DFT results

Formula, Space group, System, experiment, Method, Result
Ta3BC2, "Cmcm, no. 63", -, -, revTPSS, density 14.39 g/cm³; states at Fermi level 0.22 per eV per atom
Be8Cd7PbTe16, "P-4, no. 81", -, -, r2SCAN+rVV10, density 5.70 g/cm³; energy above competing phases 55 meV/atom; cohesive energy 3.04 eV/atom
Li2Zr3N4, P63mc, -, -, r²SCAN, density 5.72 g/cm³; energy above competing phases 46 meV/atom; cohesive energy 5.93 eV/atom; states at Fermi level 0.24 per eV per atom
GaBa3N3, "P21/c, no. 14", -, -, r2SCAN+rVV10, density 6.31 g/cm³; energy above competing phases 19 meV/atom; cohesive energy 4.18 eV/atom
KNaLa2TiVO8, P4mm, -, -, r²SCAN, density 4.96 g/cm³; energy above competing phases 34 meV/atom; cohesive energy 6.09 eV/atom
bismuth pyrotitanate (Bi2Ti2O7), "Cc, no. 9", -, -, r²SCAN, density 7.25 g/cm³; energy above competing phases 19 meV/atom; cohesive energy 5.47 eV/atom
Na5WSbSe8, C2, -, -, r2SCAN+rVV10, density 4.24 g/cm³; energy above competing phases 36 meV/atom; cohesive energy 3.38 eV/atom
skippenite (Bi2TeSe2), R-3m, -, "density = 7.94 g/cm³ (tetradymite structure, from X-ray cell)", r²SCAN, density 7.25 g/cm³; energy above competing phases 41 meV/atom; cohesive energy 2.72 eV/atom
BC35N2, "Cm, no. 8", -, -, r2SCAN+rVV10, density 2.27 g/cm³; energy above competing phases 29 meV/atom; cohesive energy 7.56 eV/atom; states at Fermi level 0.03 per eV per atom
Mn2Co3Si8, P4/mmm, -, -, r²SCAN, density 5.54 g/cm³; energy above competing phases 74 meV/atom; cohesive energy 4.77 eV/atom; states at Fermi level 0.18 per eV per atom
Sn9Sb6OSe2, "P31m, no. 157", -, -, r²SCAN, density 5.69 g/cm³; energy above competing phases 131 meV/atom; cohesive energy 3.06 eV/atom
Hf3Os2Ag2, I4/mmm, -, -, PBEsol, density 15.62 g/cm³; energy above competing phases 39 meV/atom; states at Fermi level 0.32 per eV per atom
dysprosium tantalate (DyTaO4), "C2/c, no. 15", -, -, r²SCAN, density 9.23 g/cm³; energy above competing phases -67 meV/atom
Ti3GeSiN6, "P21/m, no. 11", treated as non-magnetic, -, r²SCAN, density 4.78 g/cm³; cohesive energy 6.00 eV/atom; states at Fermi level 0.236 per eV per atom
OsIrSbTeS2, "P21, no. 4", -, -, r2SCAN+rVV10, density 10.46 g/cm³; energy above competing phases 100 meV/atom; cohesive energy 5.02 eV/atom
Sn2Hf8Sc2N9, "P4/mmm, no. 123", -, -, r²SCAN, density 10.85 g/cm³; energy above competing phases 50 meV/atom; cohesive energy 6.88 eV/atom; states at Fermi level 0.24 per eV per atom
Fe2Zn4O7, "P2/m, no. 10", -, -, r2SCAN+U, density 3.55 g/cm³; energy above competing phases 136 meV/atom
HfRbAsS, "P4/nmm, no. 129", -, -, r²SCAN, density 4.94 g/cm³; energy above competing phases 30 meV/atom; cohesive energy 4.56 eV/atom
BiYO4, "P2/c, no. 13", -, -, r²SCAN, density 7.62 g/cm³; energy above competing phases -8 meV/atom; cohesive energy 5.17 eV/atom
TaGaCaSrO6, "Pc, no. 7", -, -, r²SCAN, density 6.63 g/cm³; energy above competing phases 14 meV/atom; cohesive energy 6.21 eV/atom
GaRh3Sb, "P3m1, no. 156", -, -, r²SCAN, density 10.11 g/cm³; energy above competing phases 80 meV/atom; cohesive energy 4.76 eV/atom; states at Fermi level 0.30 per eV per atom
V3W13SnSb, I4mm, -, -, r²SCAN, density 15.62 g/cm³; energy above competing phases 127 meV/atom; cohesive energy 6.81 eV/atom; states at Fermi level 0.47 per eV per atom
NbTa16Al7O48, "Fmmm, no. 69", -, -, r²SCAN, density 8.37 g/cm³; cohesive energy 7.13 eV/atom
Rh6InAl4Sn, P4/mmm, -, -, r²SCAN, density 9.25 g/cm³; energy above competing phases 46 meV/atom; cohesive energy 5.29 eV/atom; states at Fermi level 0.25 per eV per atom